DFT results

According to DFT (PBEsol), InGa3Al2As2Sb4 in C2, #5 (remark: doubtful: the cell and its end members may not have kept one structure) has a mixing energy relative to In2AlAsSb2 and Ga2AlAsSb2 in the F222 structure of 3.931 meV atom⁻¹.